Task: estimate the r²SCAN result for LiBa4Sb3O12 in Im-3m.
Answer: electrons per atom (filled shells, Ba 5p) 5.9, band centre from the valence band top (filled shells, Ba 5p) -10.22 eV, electrons per atom (filled shells, Sb 5s) 0.7, band centre from the valence band top (filled shells, Sb 5s) -7.77 eV, electrons per atom (filled shells, Sb 5p) 1.1 and band centre from the valence band top (filled shells, Sb 5p) -4.49 eV

Task: estimate the r²SCAN result for Mg$_{2}$GaSbO$_{6}$ in R3, rhombohedral.
Answer: electrons per atom (filled shells, Sb 5p) 1.1, band centre from the valence band top (filled shells, Sb 5p) -4.14 eV, electrons per atom (filled shells, O 2p) 5.2 and band centre from the valence band top (filled shells, O 2p) -1.86 eV

Q: What does r2SCAN+rVV10 give for Ca$_{2}$GaSbSe$_{5}$ in Cmc2$_{1}$, orthorhombic?
A: The electrons per atom (filled shells, Se 4p) is 4.8 and the band centre from the valence band top (filled shells, Se 4p) is -2.74 eV.

Task: estimate the r²SCAN result for Y3Hf3Rh9Si2 in P-62m.
Answer: electrons per atom (filled shells, Y 4d) 2.0, band centre from the Fermi level (filled shells, Y 4d) -2.72 eV, electrons per atom (filled shells, Hf 5d) 2.8, band centre from the Fermi level (filled shells, Hf 5d) -2.91 eV, electrons per atom (filled shells, Rh 4d) 8.4 and band centre from the Fermi level (filled shells, Rh 4d) -2.94 eV

Q: What does r²SCAN give for Na(O$_{2}$)$_{4}$ in R$\bar{3}$m, rhombohedral?
A: The electrons per atom (filled shells, O 2p) is 3.9 and the band centre from the Fermi level (filled shells, O 2p) is -6.42 eV.

Q: What does r²SCAN give for Sc$_{2}$HfCu$_{3}$ in Cmmm, orthorhombic?
A: The electrons per atom (filled shells, Sc 3d) is 1.9, the band centre from the Fermi level (filled shells, Sc 3d) is -2.00 eV, the electrons per atom (filled shells, Hf 5d) is 3.3, the band centre from the Fermi level (filled shells, Hf 5d) is -2.39 eV, the electrons per atom (filled shells, Cu 3d) is 9.6 and the band centre from the Fermi level (filled shells, Cu 3d) is -3.52 eV.

Q: What does r²SCAN give for YNiAl$_{5}$ in P4/mmm, tetragonal?
A: The electrons per atom (filled shells, Y 4d) is 2.7, the band centre from the Fermi level (filled shells, Y 4d) is -2.75 eV, the electrons per atom (filled shells, Ni 3d) is 8.9, the band centre from the Fermi level (filled shells, Ni 3d) is -2.90 eV, the electrons per atom (filled shells, Al 3p) is 2.1 and the band centre from the Fermi level (filled shells, Al 3p) is -3.63 eV.

Task: estimate the r²SCAN result for LaPd$_{5}$Sn in P4/mmm, tetragonal.
Answer: electrons per atom (filled shells, Sn 5s) 1.3, band centre from the Fermi level (filled shells, Sn 5s) -8.35 eV, electrons per atom (filled shells, Sn 5p) 2.6 and band centre from the Fermi level (filled shells, Sn 5p) -3.65 eV

Q: What does r²SCAN give for Sc$_{2}$Pt$_{4}$GaSi in Amm2, orthorhombic?
A: The electrons per atom (filled shells, Ga 4p) is 2.4, the band centre from the Fermi level (filled shells, Ga 4p) is -3.89 eV, the electrons per atom (filled shells, Si 3p) is 2.9 and the band centre from the Fermi level (filled shells, Si 3p) is -4.66 eV.

Q: What does r²SCAN give for La$_{3}$CuGa$_{3}$Ge$_{2}$ in P$\bar{6}$2m, hexagonal?
A: The electrons per atom (filled shells, Ga 4s) is 1.2, the band centre from the Fermi level (filled shells, Ga 4s) is -6.06 eV, the electrons per atom (filled shells, Ga 4p) is 2.0, the band centre from the Fermi level (filled shells, Ga 4p) is -2.78 eV, the electrons per atom (filled shells, Ge 4s) is 1.3 and the band centre from the Fermi level (filled shells, Ge 4s) is -8.16 eV.

Task: estimate the r²SCAN result for Zr6SnBi in Amm2.
Answer: electrons per atom (filled shells, Zr 4d) 3.2, band centre from the Fermi level (filled shells, Zr 4d) -1.40 eV, electrons per atom (filled shells, Sn 5s) 1.3, band centre from the Fermi level (filled shells, Sn 5s) -8.09 eV, electrons per atom (filled shells, Sn 5p) 3.1 and band centre from the Fermi level (filled shells, Sn 5p) -2.83 eV

Q: What does r2SCAN+rVV10 give for Ba$_{2}$Pt$_{4}$BiSb$_{3}$ in P$\bar{4}$m2, tetragonal?
A: The electrons per atom (filled shells, Ba 5p) is 6.0, the band centre from the Fermi level (filled shells, Ba 5p) is -13.47 eV, the electrons per atom (filled shells, Pt 5d) is 9.2, the band centre from the Fermi level (filled shells, Pt 5d) is -3.33 eV, the electrons per atom (filled shells, Bi 6s) is 1.8 and the band centre from the Fermi level (filled shells, Bi 6s) is -11.24 eV.

Task: estimate the r²SCAN result for Ir$_{2}$InSi$_{2}$ in I4/mmm, tetragonal.
Answer: electrons per atom (filled shells, Si 3p) 2.6 and band centre from the Fermi level (filled shells, Si 3p) -5.80 eV

Task: estimate the r2SCAN+rVV10 result for C7H9Br4NTi in Aea2.
Answer: electrons per atom (filled shells, C 2p) 2.9, band centre from the valence band top (filled shells, C 2p) -4.19 eV, electrons per atom (filled shells, Br 4p) 5.3 and band centre from the valence band top (filled shells, Br 4p) -1.31 eV

Task: estimate the r²SCAN result for RhPt$_{3}$B$_{2}$ in Pm, monoclinic.
Answer: electrons per atom (filled shells, Rh 4d) 8.3, band centre from the Fermi level (filled shells, Rh 4d) -2.86 eV, electrons per atom (filled shells, Pt 5d) 8.9, band centre from the Fermi level (filled shells, Pt 5d) -3.99 eV, electrons per atom (filled shells, B 2p) 2.5 and band centre from the Fermi level (filled shells, B 2p) -5.54 eV

Task: estimate the r²SCAN result for PaPtCu in P6$_{3}$/mmc, hexagonal.
Answer: electrons per atom (filled shells, Pa 6d) 3.3, band centre from the Fermi level (filled shells, Pa 6d) -3.04 eV, electrons per atom (filled shells, Pa 5f) 1.7, band centre from the Fermi level (filled shells, Pa 5f) -1.36 eV, electrons per atom (filled shells, Pt 5d) 8.7 and band centre from the Fermi level (filled shells, Pt 5d) -3.89 eV

Q: What does r²SCAN give for La2Ir3CuSb4 in P-4m2?
A: The electrons per atom (filled shells, La 5d) is 2.2, the band centre from the Fermi level (filled shells, La 5d) is -2.55 eV, the electrons per atom (filled shells, La 4f) is 0.2, the band centre from the Fermi level (filled shells, La 4f) is -1.65 eV, the electrons per atom (filled shells, Ir 5d) is 8.2 and the band centre from the Fermi level (filled shells, Ir 5d) is -2.86 eV.

Q: What does r²SCAN give for TbIr2Si2 in P4/nmm?
A: The electrons per atom (filled shells, Tb 5d) is 2.2, the band centre from the Fermi level (filled shells, Tb 5d) is -3.03 eV, the electrons per atom (filled shells, Ir 5d) is 8.1, the band centre from the Fermi level (filled shells, Ir 5d) is -3.50 eV, the electrons per atom (filled shells, Si 3p) is 2.8 and the band centre from the Fermi level (filled shells, Si 3p) is -4.32 eV.

Task: estimate the r²SCAN result for perovskite CaTiO$_{3}$ in Pnma, orthorhombic.
Answer: electrons per atom (filled shells, Ti 3d) 2.0, band centre from the valence band top (filled shells, Ti 3d) -3.01 eV, electrons per atom (filled shells, O 2p) 5.1 and band centre from the valence band top (filled shells, O 2p) -1.94 eV

Q: What does r²SCAN give for Ni$_{6}$Pt$_{5}$ in P1, triclinic?
A: The electrons per atom (filled shells, Ni 3d) is 8.7, the band centre from the Fermi level (filled shells, Ni 3d) is -2.17 eV, the electrons per atom (filled shells, Pt 5d) is 9.0 and the band centre from the Fermi level (filled shells, Pt 5d) is -3.74 eV.

Q: What does r2SCAN+rVV10 give for WMoTe$_{2}$Se$_{2}$ in P$\bar{6}$m2, hexagonal?
A: The electrons per atom (filled shells, W 5d) is 5.2, the band centre from the valence band top (filled shells, W 5d) is -2.43 eV, the electrons per atom (filled shells, Mo 4d) is 5.2, the band centre from the valence band top (filled shells, Mo 4d) is -3.26 eV, the electrons per atom (filled shells, Te 5s) is 1.8 and the band centre from the valence band top (filled shells, Te 5s) is -11.38 eV.

Q: What does r²SCAN give for ScHf5Co6 in Immm?
A: The electrons per atom (filled shells, Sc 3d) is 1.9, the band centre from the Fermi level (filled shells, Sc 3d) is -2.13 eV, the electrons per atom (filled shells, Hf 5d) is 3.2, the band centre from the Fermi level (filled shells, Hf 5d) is -2.56 eV, the electrons per atom (filled shells, Co 3d) is 7.8 and the band centre from the Fermi level (filled shells, Co 3d) is -2.37 eV.

Task: estimate the r2SCAN+rVV10 result for Cs$_{2}$LaBiS$_{4}$ in P2/m, monoclinic.
Answer: electrons per atom (filled shells, Cs 5p) 6.0, band centre from the valence band top (filled shells, Cs 5p) -8.06 eV, electrons per atom (filled shells, La 5d) 1.7, electrons per atom (filled shells, La 4f) 0.2, band centre from the valence band top (filled shells, La 4f) -0.92 eV and electrons per atom (filled shells, Bi 6s) 2.0

Task: estimate the r2SCAN+rVV10 result for Cs$_{2}$MnTe$_{3}$ in Cmcm, orthorhombic.
Answer: electrons per atom (filled shells, Te 5p) 4.8 and band centre from the Fermi level (filled shells, Te 5p) -1.83 eV